Calculated properties

* Ni_Al substitutional defect at the Σ9 (221)[1-10] symmetric tilt GB in RuAl (CsCl type), solute swapped for an Al atom 2.6 Å from the plane of the boundary, one per 0.80 nm² of boundary area: DFT-r2SCAN (remark: not checked against measurements) energy change on moving the solute from a substitutional site in bulk RuAl to the segregation site -0.10 eV
* Ni-for-Ru substitution at the CSL interface of RuAl(110) and WC-type TaN(0001) (Ta-terminated), 1.51 nm² of interface per solute atom, surface cell ratio 6:10, relative rotation 24.7°, residual TaN strain 1.6% / -0.5%: RPBE (remark: not checked against measurements; an idealized interface, with no sites tried inside the TaN) solute binding energy at the most stable site relative to a substitutional site in bulk RuAl, negative if bound 0.02 eV
* W substituting for Al at the coincidence interface of RuAl(110) with Ti-terminated TiN(111), substituting on the most compressed Al site, one solute atom per 1.64 nm², matched at 13:21 surface cells, rotated by 11.3°, TiN strained by 1.7% and -1.2%: DFT-r2SCAN (remark: not checked against measurements; an idealized interface, with no sites tried inside the TiN) energy change on moving the solute from a substitutional site in bulk RuAl to the segregation site 0.43 eV